Simulation summary

One impact of a neutral 6.8 eV Xe atom on clean Pt(111) (target at 0 K, bombarded at 30° to the normal, line of incidence 1.27 and 1.59 Å from two Pt atoms in the top surface plane) was studied in r2SCAN molecular dynamics (remark: not checked against measurements; one trajectory, not a mean), where its kinetic energy of the reflected Xe equals 2.39 eV, its share of its energy that the reflected Xe keeps equals 35.2 %, its exit angle of the reflected Xe (from the normal) equals 42 degrees and its scattering angle of the reflected Xe (from its incident direction) equals 110 degrees.